Computed values

According to RPBE-D3//r2SCAN+rVV10, GaMe3 adsorbed on Si(100)-(2×1), with one Cl on each dimer atom (coverage 0.85 per nm², reacted: split into GaC2H6Cl (with Cl from the surface, unbound) and CH3 (on Si), 1 Ga-C bond opened) (remark: not checked against measurements; other products may be lower) has an adsorption energy with surface reaction, referenced to the gas-phase molecule (exothermic negative) of -1.08 eV.

At the rev-vdW-DF2//r2SCAN+rVV10 level, Al2Cl6 on hydroxylated α-cristobalite SiO2(101) with 4.9 Q3 silanols per nm² (coverage 0.61 per nm², reacted: split into 2 × AlCl3 (on O), 2 Al-Cl bonds opened) (remark: the same calculation in r2SCAN+rVV10 missed its lab check; other products may be lower) shows an adsorption energy with surface reaction, referenced to the gas-phase molecule (exothermic negative) of -1.67 eV.